DFT results

Crystal	System	Theory	Remark	Result
Cl-terminated Si(100)-(2×1) (one Cl per dimer atom)	etch step (*Ge)(*Si)SiCl2 + HCl(g) → (*Ge)SiCl3 + *SiH (HCl breaking the Si-Si back bond; once the site has reacted with 1 Cl2; Ge in place of one of the site's Si neighbours), 1.18 nm² cell	r2SCAN+rVV10	not checked against measurements; includes the strain of a crowded layer	adsorption energy before reaction (negative if bound) -0.17 eV; reaction energy (from the separated reactants to the product) -0.23 eV
stack of nitrided SiO2 on Si(001)	interface 2	TASK	one small model of the interface; the same calculation in HSE06 missed its lab check	valence band offset (VBM of Si less that of amorphous SiO2) 3.57 eV; conduction band offset (CBM of amorphous SiO2 less that of Si) 3.92 eV